antifluorite Mg2Ge [Fm-3m], (110) surface, ending in Mg2Ge over Mg2Ge, from the bulk band edges
functional: DFT (r2SCAN)
electron affinity: 3.59 eV

C18H28Cl4N4O10S2Zn [P-1], (1-10) surface, ending in H (out of CHS) over H (out of CH), H, C (out of CH), CH (out of COH), half a plane of H, N, H (out of CH), Cl, C (out of CH), half a plane of H, O (out of COH), H, Cl, O, H (out of CH), H, CH2, C (out of CH), CH, H, CS (out of CHS) and C2O2, from the bulk band edges
functional: hybrid DFT (HSE06)
electron affinity: 1.31 eV

Pb<sub>2</sub>Se<sub>5</sub>(100) slab [P1], top layer Se, then Pb, from the bulk band edges
functional: r²SCAN+rVV10
electron affinity: 4.19 eV

C<sub>18</sub>H<sub>30</sub>CdN<sub>4</sub>O<sub>6</sub>S<sub>2</sub>(111) slab [P-1], top layer 2 H, then OH (out of OH<sub>2</sub>), H (out of OH<sub>2</sub>) and C, from the bulk band edges
functional: r²SCAN+rVV10
electron affinity: 2.94 eV

BeMgSi<sub>2</sub>P<sub>4</sub>(101) slab [I-4], top layer a half layer of Mg, then P and Be, from the bulk band edges
functional: hybrid DFT (HSE06)
electron affinity: 3.50 eV

LiGe<sub>2</sub>N<sub>3</sub>(100) slab [Cmc2<sub>1</sub>], top layer N, then Ge, from the bulk band edges
functional: hybrid DFT (HSE06)
electron affinity: 3.21 eV

CrPb<sub>2</sub>F<sub>7</sub>(011) slab [P2<sub>1</sub>/c], top layer F, then F, F, Cr, F, Pb and F, from the bulk band edges
functional: r²SCAN+U
electron affinity: 3.66 eV

MgIn2O4 [P4122], (100) surface, ending in half a plane of O over half a plane of In, half a plane of O and MgIn3O4, from the bulk band edges
functional: hybrid DFT (HSE06)
electron affinity: 4.68 eV

Y2Se2S [Immm], (011) surface, ending in Se over Y, from the bulk band edges
functional: r²SCAN+rVV10
electron affinity: 4.54 eV

Al<sub>3</sub>CuP<sub>2</sub>Se<sub>2</sub>(114) slab [P-4m2], top layer Al3CuP2Se2, then Al3CuP2Se2, from the bulk band edges
functional: hybrid DFT (HSE06)
electron affinity: 3.79 eV

ordered W<sub>0.25</sub>Mo<sub>0.75</sub>S<sub>2</sub>(0001) slab [P-6m2], top layer S, then Mo, S, S, Mo, S, S and W, from the bulk band edges
functional: hybrid DFT (HSE06)
electron affinity: 4.23 eV

NiMgBaF<sub>6</sub>(10-11) slab [P-31c], top layer F, then Ba, from the bulk band edges
functional: r²SCAN+U
electron affinity: 1.45 eV